Relaxed structures from a DFT study of a Ga vacancy near the interface of HfO2 on GaN(0001)

They can include metastable forms and reference structures, such as a clean host or a free molecule. Learned potentials proposed many of the starting structures, and made any amorphous part.

A periodic cell (Ga74H4Hf36N75O73, charge +3), relaxed in r2SCAN:
262
Lattice="11.4785 0 0 -0.4415 11.47 0 0.3635 -0.1144 23.3649" pbc="T T T"
N 6.696 0.406 0.102
N 8.923 2.594 0.099
N 5.752 3.381 0.123
N 2.564 3.961 0.126
N 4.885 6.374 0.13
N 10.221 7.867 0.082
N 0.993 10.265 0.123
N 0.549 1.588 0.204
N 10.937 4.713 0.163
N 1.817 7.021 0.185
N 6.971 8.631 0.242
N 4.155 9.354 0.226
N 7.972 5.644 0.3
N 9.313 10.923 0.326
N 3.657 0.964 0.399
Ga 0.514 8.457 0.593
Ga 4.359 4.579 0.725
Ga 1.222 5.212 0.716
Ga 8.794 9.076 0.692
Ga 8.46 0.837 0.782
Ga 10.703 2.894 0.809
Ga 7.526 3.787 0.784
Ga 9.8 6.109 0.806
Ga 3.578 7.62 0.814
Ga 2.795 10.585 0.775
Ga 5.382 1.627 0.88
Ga 2.232 2.187 0.888
Ga 5.815 10.073 0.86
Ga 6.593 6.86 0.973
Ga -0.36 11.386 0.978
N 0.459 8.41 2.685
N 8.861 9.137 2.718
N 8.443 0.748 2.761
N 5.367 1.548 2.827
N 2.266 2.238 2.845
N 10.652 2.988 2.796
N 7.554 3.819 2.77
N 4.423 4.614 2.778
N 1.317 5.27 2.756
N 9.74 6.101 2.783
N 3.532 7.61 2.802
N 2.737 10.627 2.812
N 6.603 6.86 2.905
Ga 1.744 7.08 2.902
N 5.778 9.954 2.852
N -0.385 11.406 2.887
Ga 10.183 7.89 3.347
Ga 6.689 0.266 3.436
Ga 3.612 0.957 3.406
Ga 0.492 1.743 3.444
Ga 8.87 2.526 3.399
Ga 5.777 3.35 3.4
Ga 2.688 4.037 3.379
Ga 11.028 4.786 3.374
Ga 7.979 5.589 3.433
Ga 7.12 8.671 3.411
Ga 4.032 9.348 3.445
Ga 0.97 10.141 3.398
Ga 9.293 10.912 3.401
Ga 4.82 6.38 3.482
N 10.22 7.867 5.336
N 6.674 0.223 5.385
N 3.627 0.896 5.367
N 0.507 1.776 5.396
N 8.863 2.527 5.372
N 5.757 3.385 5.365
N 2.711 4.052 5.35
N 11.051 4.819 5.356
N 7.968 5.62 5.392
N 7.173 8.669 5.37
N 0.975 10.147 5.364
N 9.338 10.937 5.367
N 4.764 6.644 5.538
N 4.079 9.089 5.525
Ga 11.528 0.009 6.005
Ga 8.447 0.733 6.025
Ga 5.372 1.532 5.981
Ga 2.307 2.185 5.987
Ga 10.61 3 6.038
Ga 7.551 3.822 6.009
Ga 4.432 4.659 6.027
Ga 9.745 6.104 6.032
Ga 8.885 9.185 6.042
Ga 5.853 9.892 6.045
Ga 2.747 10.57 6.033
Ga 1.277 4.978 6.106
Ga 6.691 6.942 6.054
N 3.738 7.672 6.057
Ga 0.271 8.595 6.114
N 3.708 7.665 7.65
N 11.569 -0.009 7.946
N 5.409 1.511 7.91
N 2.308 2.273 7.917
N 7.609 3.811 7.949
N 4.512 4.597 7.937
N 1.409 5.333 7.946
N 2.752 10.674 7.947
N 8.5 0.734 7.969
N 10.697 3.061 7.998
N 9.803 6.111 7.976
N 6.738 6.902 7.987
N 0.523 8.392 7.957
N 8.944 9.166 7.987
N 5.87 9.934 7.968
Ga 5.836 3.285 8.544
Ga 1.904 7.138 8.479
Ga 6.727 0.246 8.609
Ga 3.655 1.01 8.553
Ga 0.557 1.763 8.614
Ga 8.912 2.514 8.602
Ga 2.779 4.034 8.573
Ga 8.03 5.595 8.609
Ga 4.974 6.373 8.553
Ga 4.112 9.436 8.555
Ga 0.981 10.219 8.594
Ga 11.094 4.855 8.676
Ga 10.207 7.872 8.685
Ga 7.18 8.684 8.68
Ga 9.383 10.945 8.665
N 6.723 0.218 10.54
N 3.669 1.017 10.462
N 5.836 3.27 10.456
N 2.789 4.041 10.478
N 8.005 5.595 10.541
N 4.902 6.382 10.505
N 1.863 7.131 10.455
N 4.061 9.409 10.496
N 0.965 10.206 10.497
N 0.59 1.773 10.569
N 8.919 2.493 10.557
N 10.226 7.883 10.614
N 7.161 8.693 10.612
N 9.406 10.943 10.615
N 11.135 4.87 10.65
Ga 2.393 2.271 11.149
Ga 10.698 3.035 11.095
Ga 7.57 3.79 11.068
Ga 4.553 4.55 11.114
Ga 1.506 5.306 11.112
Ga 0.523 8.444 11.094
Ga 2.746 10.72 11.081
Ga 8.466 0.677 11.192
Ga 5.421 1.51 11.178
Ga 6.696 6.906 11.152
Ga 3.596 7.665 11.179
Ga 11.605 -0.013 11.272
Ga 9.723 6.126 11.322
Ga 5.797 9.951 11.274
Ga 8.922 9.171 11.382
O 2.517 11.041 12.849
O 10.607 2.809 12.933
O 7.519 3.672 12.922
O 4.816 4.241 12.927
O 2.076 5.3 12.914
H 8.92 9.251 12.927
O 5.389 1.298 12.972
O 2.512 2.413 13.025
O 6.399 6.893 12.973
O 3.397 7.865 13.042
O 0.666 8.618 12.956
O 0.348 0.089 13.129
O 8.319 0.61 13.099
O 9.245 6.247 13.075
O 5.621 9.931 13.115
Hf 8.821 2.472 13.916
Hf 1.533 7.045 13.905
Hf 0.702 1.942 14.005
Hf 6.463 5.104 14.096
Hf 3.937 0.83 14.169
Hf 5.131 8.039 14.18
Hf 3.362 4.35 14.33
Hf 1.242 10.204 14.328
O 4.713 6.03 14.613
Hf 6.881 11.091 14.637
O 11.442 5.985 14.676
Hf 9.433 6.197 15.019
O 6.812 9.012 14.956
O 8.936 4.114 15.059
O 3.097 10.438 15.145
O 1.907 0.817 15.153
O 1.489 3.425 15.199
O 10.466 1.85 15.37
O 3.99 2.549 15.441
O 2.426 5.917 15.426
O 7.756 1.704 15.522
O 1.445 8.297 15.47
O 5.565 0.392 15.551
O 7.434 6.344 15.573
O 6.039 4.102 15.782
O -0.14 10.185 15.789
O 8.546 10.724 15.867
O 4.288 8.364 16.108
O 9.704 7.952 16.223
Hf 0.699 4.957 16.332
Hf 7.829 8.832 16.637
Hf 10.701 0.177 16.677
Hf 6.015 2.224 16.703
O 9.982 5.273 16.849
Hf 4.187 10.373 16.848
Hf 9.362 3.143 16.909
Hf 2.535 2.205 17.022
Hf 2.987 7.116 17.019
O 6.236 10.166 17.117
Hf 0.01 8.604 17.155
O 4.65 5.862 17.324
O 2.425 4.344 17.368
Hf 6.682 5.46 17.416
O 0.842 1.23 17.539
O 0.738 6.611 17.506
O 7.538 3.445 17.591
O 11.372 3.643 17.649
O 3.55 0.506 17.698
O 6.9 7.502 17.904
O 2.085 8.904 17.859
O 9.803 1.437 18.045
O 4.426 2.817 18.096
O 10.657 10.202 18.194
O 6.121 0.925 18.361
O 8.216 9.573 18.648
Hf 3.832 4.707 18.793
O 8.413 5.779 18.811
O 4.436 9.84 18.849
Hf 10.385 5.59 18.856
O 3.064 6.709 19.113
O 10.402 7.627 19.132
Hf 6.395 10.572 19.137
Hf 11.522 2.258 19.188
O 5.871 4.833 19.246
O 2.145 2.728 19.344
Hf 4.321 1.121 19.616
O 10.037 3.695 19.643
Hf 7.938 7.584 19.687
Hf 2.864 8.945 19.715
Hf 9.647 10.478 19.946
O 11.402 0.566 20.314
O 2.338 10.742 20.326
O 8.361 0.164 20.429
O 6.458 8.925 20.418
O 5.707 0.037 20.742
O 5.527 2.492 20.71
O 1.318 5.133 20.762
O 1.349 7.918 20.861
O 3.885 4.699 20.954
O 9.029 8.753 21.007
Hf 6.147 4.393 21.143
O 10.036 5.881 21.084
O 6.891 6.462 21.173
O 4.003 7.946 21.153
O 11.671 2.854 21.297
O 7.912 3.4 21.291
Hf 10.825 7.819 21.256
O 11.164 9.859 21.251
O 2.95 1.472 21.368
Hf 2.141 3.334 21.397
Hf 2.631 6.438 21.374
Hf 7.077 1.309 21.489
Hf 1.433 -0.049 21.595
Hf 9.964 3.911 21.656
Hf 5.813 8.025 22.013
H 3.972 0.942 22.742
H 8.225 5.763 22.672
H 9.782 10.822 22.679

A periodic cell (Ga74H4Hf36N75O73, charge +3), relaxed in r2SCAN:
262
Lattice="11.4785 0 0 -0.4415 11.47 0 0.3635 -0.1144 23.3649" pbc="T T T"
N 6.718 0.411 0.097
N 8.948 2.596 0.103
N 5.778 3.353 0.111
N 2.564 3.955 0.121
N 4.908 6.349 0.109
N 1.812 7.009 0.082
N 10.244 7.863 0.101
N 0.989 10.245 0.117
N 0.554 1.572 0.206
N 10.975 4.717 0.166
N 6.995 8.624 0.215
N 4.165 9.351 0.245
N 8.006 5.631 0.287
N 9.319 10.915 0.335
N 3.67 0.97 0.384
Ga 0.55 8.422 0.639
Ga 4.364 4.543 0.678
Ga 1.259 5.249 0.744
Ga 3.541 7.581 0.731
Ga 8.818 9.066 0.703
Ga 2.785 10.596 0.714
Ga 8.483 0.842 0.782
Ga 10.73 2.903 0.818
Ga 7.546 3.778 0.779
Ga 9.833 6.102 0.82
Ga 5.857 10.08 0.797
Ga 5.395 1.612 0.882
Ga 2.235 2.185 0.884
Ga 6.625 6.852 0.921
Ga -0.351 11.371 0.984
N 4.432 4.562 2.732
N 3.573 7.6 2.701
N 0.52 8.38 2.705
N 8.892 9.12 2.728
N 8.461 0.752 2.767
N 5.377 1.532 2.829
N 2.268 2.231 2.839
N 10.677 3.001 2.805
N 7.569 3.812 2.769
N 1.362 5.308 2.765
N 9.767 6.096 2.794
N 5.835 9.958 2.811
N 2.725 10.649 2.771
N 6.644 6.849 2.865
N -0.38 11.399 2.888
Ga 4.062 9.378 3.146
Ga 1.819 7.095 3.218
Ga 4.858 6.332 3.277
Ga 6.709 0.267 3.429
Ga 3.612 0.96 3.404
Ga 8.899 2.531 3.409
Ga 5.795 3.332 3.392
Ga 2.686 4.026 3.381
Ga 11.079 4.799 3.403
Ga 8.011 5.579 3.429
Ga 10.233 7.881 3.374
Ga 7.15 8.654 3.393
Ga 0.969 10.132 3.406
Ga 9.304 10.904 3.407
Ga 0.496 1.735 3.456
N 2.696 4.015 5.349
N 6.656 0.191 5.382
N 3.614 0.888 5.366
N 0.492 1.754 5.401
N 8.885 2.537 5.382
N 5.761 3.37 5.36
N 11.137 4.865 5.382
N 7.954 5.628 5.393
N 4.585 6.644 5.387
N 2.268 7.217 5.402
N 10.31 7.869 5.36
N 7.174 8.646 5.359
N 3.923 8.914 5.42
N 0.942 10.154 5.364
N 9.319 10.921 5.367
N 3.587 7.612 5.502
Ga 11.517 -0.026 6.006
Ga 8.455 0.73 6.023
Ga 5.356 1.512 5.98
Ga 2.271 2.205 5.99
Ga 10.666 3.05 6.039
Ga 7.557 3.817 6.008
Ga 4.392 4.585 6.015
Ga 1.44 5.28 6.044
Ga 9.779 6.113 6.026
Ga 6.668 6.94 6.046
Ga 8.953 9.146 6.034
Ga 5.873 9.861 6.036
Ga 2.67 10.599 6.022
Ga 0.561 8.42 6.053
N 5.379 1.508 7.907
N 2.292 2.247 7.924
N 7.576 3.804 7.946
N 4.468 4.641 7.928
N 5.762 9.869 7.949
N 2.748 10.598 7.939
N 11.546 -0.033 7.95
N 8.457 0.71 7.965
N 10.681 3.056 8.001
N 1.421 5.369 7.974
N 9.761 6.103 7.975
N 6.601 6.887 7.971
N 0.565 8.347 7.977
N 8.912 9.139 7.982
Ga 3.632 0.972 8.547
Ga 5.799 3.3 8.542
Ga 6.675 0.216 8.596
Ga 0.532 1.744 8.61
Ga 8.89 2.504 8.588
Ga 2.729 4.03 8.573
Ga 7.976 5.595 8.597
Ga 0.943 10.172 8.594
Ga 11.098 4.86 8.655
Ga 4.808 6.436 8.655
Ga 1.945 7.137 8.669
Ga 10.222 7.863 8.665
Ga 7.139 8.658 8.664
Ga 4.027 9.299 8.655
Ga 9.355 10.924 8.659
N 6.696 0.195 10.525
N 3.641 0.992 10.454
N 8.891 2.482 10.545
N 5.804 3.26 10.453
N 2.763 4.028 10.49
N 7.973 5.592 10.53
N 0.937 10.191 10.507
N 0.563 1.759 10.566
N 11.111 4.857 10.647
N 4.872 6.359 10.599
N 1.812 7.113 10.625
N 10.198 7.877 10.606
N 7.121 8.678 10.594
N 4.032 9.398 10.582
N 9.378 10.931 10.61
Ga 2.367 2.252 11.143
Ga 10.671 3.025 11.082
Ga 7.544 3.781 11.056
Ga 2.708 10.711 11.104
Ga 8.439 0.67 11.18
Ga 5.394 1.491 11.162
Ga 4.523 4.522 11.152
Ga 1.471 5.269 11.172
Ga 6.674 6.894 11.172
Ga 0.471 8.445 11.151
Ga 11.577 -0.02 11.277
Ga 9.702 6.116 11.309
Ga 3.568 7.65 11.272
Ga 5.777 9.942 11.296
Ga 8.888 9.158 11.362
O 10.598 2.808 12.926
O 7.513 3.669 12.91
H 8.866 9.234 12.908
O 2.495 11.038 12.869
O 5.367 1.282 12.956
O 2.5 2.39 13.02
O 4.817 4.221 12.96
O 2.082 5.277 12.962
O 6.414 6.895 12.997
O 0.624 8.633 13.01
O 0.328 0.093 13.136
O 8.302 0.617 13.089
O 9.244 6.235 13.071
O 3.386 7.884 13.125
O 5.633 9.929 13.137
Hf 8.817 2.474 13.912
Hf 1.529 7.051 13.919
Hf 0.698 1.949 14.002
Hf 6.474 5.096 14.101
Hf 3.923 0.835 14.17
Hf 5.15 8.034 14.214
Hf 3.374 4.362 14.368
Hf 1.23 10.209 14.351
O 4.72 6.033 14.627
Hf 6.881 11.097 14.637
O 11.44 5.983 14.687
Hf 9.431 6.199 15.017
O 6.825 9.017 14.972
O 8.912 4.122 15.052
O 1.887 0.821 15.162
O 1.488 3.427 15.211
O 3.088 10.452 15.164
O 10.458 1.866 15.375
O 3.986 2.545 15.449
O 5.564 0.401 15.545
O 7.75 1.708 15.516
O 2.424 5.933 15.451
O 1.446 8.293 15.499
O 7.433 6.341 15.574
O 6.029 4.106 15.787
O -0.15 10.182 15.809
O 8.553 10.741 15.866
O 4.299 8.384 16.13
O 9.703 7.954 16.228
Hf 0.7 4.965 16.341
Hf 7.846 8.859 16.647
Hf 10.704 0.192 16.682
Hf 6.015 2.23 16.701
O 9.979 5.267 16.849
Hf 9.364 3.153 16.906
Hf 4.196 10.399 16.851
Hf 2.529 2.211 17.028
Hf 2.986 7.148 17.024
O 6.245 10.188 17.122
Hf -0.001 8.609 17.176
O 4.655 5.878 17.323
O 2.426 4.345 17.377
Hf 6.693 5.471 17.416
O 0.838 1.234 17.544
O 0.711 6.609 17.541
O 7.54 3.451 17.588
O 3.549 0.518 17.701
O 11.379 3.651 17.658
O 6.919 7.513 17.9
O 2.071 8.92 17.873
O 9.804 1.451 18.051
O 4.435 2.834 18.093
O 10.653 10.215 18.208
O 6.111 0.937 18.361
O 8.216 9.596 18.655
Hf 3.843 4.72 18.781
O 8.424 5.778 18.816
Hf 10.407 5.599 18.865
O 4.436 9.858 18.85
O 3.079 6.734 19.105
O 10.348 7.641 19.142
Hf 6.393 10.593 19.143
Hf 11.528 2.267 19.192
O 5.879 4.849 19.245
O 2.174 2.678 19.337
Hf 4.307 1.153 19.614
O 10.051 3.704 19.657
Hf 7.968 7.595 19.671
Hf 2.858 8.989 19.719
Hf 9.639 10.497 19.956
O 11.39 0.583 20.323
O 2.327 10.777 20.334
O 8.354 0.186 20.43
O 6.46 8.934 20.407
O 1.32 5.108 20.648
O 5.7 0.063 20.747
O 5.528 2.519 20.701
O 1.314 7.931 20.795
O 3.883 4.716 20.947
O 9.023 8.774 21.024
Hf 6.16 4.415 21.136
O 10.063 5.89 21.096
O 6.909 6.474 21.16
O 3.987 7.966 21.162
O 11.693 2.858 21.306
O 7.923 3.42 21.293
Hf 2.592 6.447 21.289
Hf 10.814 7.845 21.28
O 11.156 9.883 21.266
O 2.956 1.491 21.39
Hf 2.159 3.348 21.393
Hf 7.072 1.337 21.488
Hf 1.416 -0.019 21.609
Hf 9.986 3.919 21.665
Hf 5.815 8.018 21.983
H 3.984 0.974 22.729
H 8.279 5.744 22.656
H 9.79 10.804 22.688

A periodic cell (Ga74H4Hf36N75O73, charge +4, net moment 1 μB), relaxed in r2SCAN:
262
Lattice="11.4785 0 0 -0.4415 11.47 0 0.3635 -0.1144 23.3649" pbc="T T T"
N 6.713 0.365 0.104
N 8.952 2.564 0.082
N 5.794 3.297 0.07
N 2.557 3.911 0.096
N 10.986 4.685 0.138
N 1.806 6.989 0.074
N 10.235 7.847 0.093
N 1.004 10.222 0.127
N 0.552 1.537 0.193
N 6.998 8.636 0.214
N 4.16 9.334 0.231
N 8.03 5.592 0.251
N 9.332 10.9 0.331
N 3.666 0.929 0.405
N 4.892 6.338 0.427
Ga 4.354 4.446 0.624
Ga 1.266 5.223 0.74
Ga 0.538 8.403 0.659
Ga 8.823 9.064 0.698
Ga 8.482 0.81 0.766
Ga 10.735 2.871 0.797
Ga 7.553 3.744 0.751
Ga 9.856 6.076 0.796
Ga 3.474 7.631 0.8
Ga 2.79 10.559 0.788
Ga 5.396 1.565 0.88
Ga 2.229 2.146 0.876
Ga 6.726 6.864 0.884
Ga 5.828 10.047 0.865
Ga -0.34 11.34 0.989
N 7.574 3.786 2.747
N 4.426 4.452 2.702
N 1.354 5.265 2.721
Ga 4.874 6.271 2.744
N 0.502 8.364 2.683
N 8.878 9.112 2.722
N 8.463 0.726 2.753
N 5.38 1.491 2.824
N 2.265 2.195 2.833
N 10.674 2.964 2.781
N 9.778 6.072 2.771
N 3.527 7.584 2.814
N 2.756 10.593 2.837
N 6.687 6.83 2.858
N 5.8 9.92 2.858
N -0.37 11.371 2.895
Ga 2.671 4.003 3.345
Ga 1.761 7.051 3.328
Ga 10.221 7.869 3.349
Ga 6.717 0.236 3.414
Ga 3.612 0.929 3.404
Ga 0.495 1.707 3.442
Ga 8.903 2.502 3.385
Ga 5.812 3.285 3.358
Ga 11.08 4.761 3.369
Ga 8.028 5.549 3.394
Ga 7.14 8.64 3.386
Ga 4.058 9.309 3.43
Ga 0.979 10.096 3.419
Ga 9.31 10.888 3.395
N 5.823 3.299 5.333
N 2.685 4.032 5.33
N 1.564 7.019 5.263
N 10.208 7.876 5.349
N 6.71 0.226 5.37
N 3.617 0.935 5.375
N 0.49 1.742 5.394
N 8.892 2.522 5.363
N 11.087 4.783 5.356
N 8.018 5.577 5.368
N 7.158 8.67 5.364
N 0.965 10.142 5.393
N 9.333 10.935 5.363
N 4.046 9.199 5.584
Ga 8.483 0.747 6.022
Ga 5.38 1.464 5.982
Ga 2.248 2.201 5.982
Ga 10.653 3.017 6.028
Ga 7.593 3.791 6.008
Ga 4.389 4.254 6.042
Ga 1.362 5.274 6.006
Ga 9.833 6.089 6.007
Ga 0.474 8.401 6.022
Ga 8.951 9.187 6.031
Ga 11.095 11.433 6.007
Ga 7.007 6.97 6.105
Ga 5.921 9.958 6.063
Ga 2.682 10.663 6.069
N 4.114 7.979 6.234
N 3.92 7.904 7.499
N 5.385 1.531 7.911
N 2.277 2.307 7.917
N 7.597 3.818 7.945
N 4.48 4.613 7.882
N 11.537 0 7.957
N 8.482 0.748 7.968
N 10.675 3.055 7.999
N 1.383 5.342 7.96
N 9.791 6.119 7.972
N 6.719 6.903 7.965
N 0.483 8.421 7.972
N 8.9 9.183 7.984
N 5.85 9.977 7.971
N 2.691 10.746 7.982
Ga 4.948 6.372 8.508
Ga 6.721 0.289 8.627
Ga 3.616 1.068 8.572
Ga 0.532 1.765 8.621
Ga 8.905 2.517 8.609
Ga 5.839 3.295 8.555
Ga 2.712 4.064 8.581
Ga 8.036 5.584 8.622
Ga 4.073 9.589 8.608
Ga 0.926 10.223 8.616
Ga 11.063 4.826 8.669
Ga 1.538 7.063 8.703
Ga 10.157 7.902 8.683
Ga 7.149 8.723 8.69
Ga 9.36 10.962 8.676
N 4.854 6.411 10.446
N 6.694 0.242 10.549
N 3.642 1.043 10.474
N 5.809 3.3 10.452
N 2.762 4.063 10.484
N 7.971 5.611 10.54
N 4.023 9.442 10.514
N 0.925 10.221 10.525
N 0.565 1.788 10.577
N 8.889 2.506 10.56
N 1.785 7.137 10.574
N 10.18 7.898 10.622
N 7.116 8.714 10.605
N 9.373 10.957 10.627
N 11.099 4.877 10.659
Ga 10.668 3.041 11.109
Ga 7.547 3.802 11.083
Ga 4.521 4.575 11.115
Ga 6.657 6.926 11.133
Ga 2.699 10.752 11.101
Ga 8.438 0.694 11.214
Ga 5.39 1.538 11.186
Ga 2.365 2.289 11.168
Ga 1.46 5.276 11.185
Ga 3.561 7.69 11.182
Ga 0.446 8.492 11.174
Ga 11.571 0.011 11.298
Ga 9.69 6.138 11.34
Ga 5.765 9.98 11.297
Ga 8.877 9.188 11.39
O 10.591 2.816 12.943
O 7.507 3.683 12.929
O 4.802 4.282 12.917
O 6.362 6.918 12.943
H 8.863 9.253 12.934
O 2.497 11.057 12.866
O 5.362 1.339 12.972
O 2.494 2.429 13.034
O 2.061 5.294 12.953
O 3.377 7.877 13.037
O 0.62 8.634 13.017
O 0.327 0.105 13.149
O 8.297 0.625 13.113
O 9.212 6.241 13.091
O 5.594 9.954 13.127
Hf 8.81 2.483 13.94
Hf 1.526 7.056 13.931
Hf 0.687 1.959 14.028
Hf 6.464 5.137 14.085
Hf 3.925 0.848 14.177
Hf 5.117 8.066 14.183
Hf 3.372 4.364 14.357
Hf 1.234 10.222 14.362
O 4.71 6.06 14.615
O 11.436 5.993 14.691
Hf 6.884 11.103 14.671
O 6.812 9.018 14.948
Hf 9.433 6.198 15.039
O 8.932 4.124 15.076
O 3.098 10.45 15.148
O 1.899 0.825 15.159
O 1.49 3.436 15.217
O 10.458 1.859 15.383
O 3.982 2.567 15.446
O 2.423 5.922 15.448
O 5.558 0.419 15.544
O 7.76 1.707 15.544
O 1.463 8.297 15.499
O 7.428 6.369 15.564
O 6.035 4.118 15.754
O -0.142 10.18 15.819
O 8.552 10.722 15.869
O 4.294 8.391 16.111
O 9.697 7.954 16.234
Hf 0.694 4.965 16.355
Hf 7.825 8.834 16.636
Hf 10.694 0.18 16.69
Hf 6 2.246 16.704
Hf 4.196 10.407 16.846
Hf 9.357 3.147 16.933
O 9.968 5.275 16.88
Hf 2.522 2.216 17.034
Hf 2.983 7.158 17.012
O 6.248 10.198 17.096
Hf -0.008 8.608 17.194
O 4.641 5.866 17.303
O 2.403 4.348 17.402
Hf 6.676 5.475 17.397
O 0.837 1.215 17.538
O 0.712 6.616 17.538
O 7.522 3.465 17.589
O 11.38 3.622 17.636
O 3.547 0.519 17.684
O 6.893 7.509 17.905
O 2.061 8.925 17.873
O 9.799 1.438 18.061
O 4.434 2.85 18.08
O 10.633 10.21 18.214
O 6.095 0.93 18.347
O 8.194 9.573 18.659
Hf 3.824 4.739 18.787
O 4.442 9.834 18.832
Hf 10.396 5.607 18.884
O 8.404 5.784 18.859
O 3.093 6.753 19.09
O 10.348 7.645 19.142
Hf 6.382 10.602 19.132
Hf 11.535 2.246 19.186
O 5.873 4.858 19.216
O 2.212 2.609 19.324
Hf 4.277 1.157 19.605
O 10.058 3.691 19.64
Hf 7.926 7.598 19.687
Hf 2.861 8.978 19.712
Hf 9.624 10.487 19.963
O 11.38 0.572 20.33
O 2.318 10.765 20.318
O 8.337 0.173 20.429
O 6.44 8.956 20.434
O 1.381 5.066 20.561
O 5.681 0.055 20.737
O 5.521 2.507 20.675
O 1.304 7.913 20.781
O 3.92 4.731 20.969
O 9.005 8.756 21.025
Hf 6.19 4.379 21.073
O 10.096 5.868 21.097
O 6.832 6.473 21.226
O 3.977 7.935 21.172
O 0.238 2.852 21.289
O 7.939 3.387 21.264
Hf 2.575 6.441 21.291
Hf 10.806 7.843 21.282
O 11.143 9.874 21.274
O 2.964 1.468 21.402
Hf 2.183 3.327 21.384
Hf 7.051 1.313 21.497
Hf 1.419 -0.039 21.615
Hf 10 3.888 21.655
Hf 5.788 8.069 22.003
H 8.304 5.7 22.619
H 3.981 0.899 22.747
H 9.815 10.787 22.685
